Simulation summary

HfSn3S3Se5 (space group P3m1) / r2SCAN+D3(BJ) / atomic volume: 24.8 A^3/atom
Mg2CdO3 (space group P-6m2), constrained to the Mg2ZnO3 lattice / AM05 / computed min. direct gap: 1.317 eV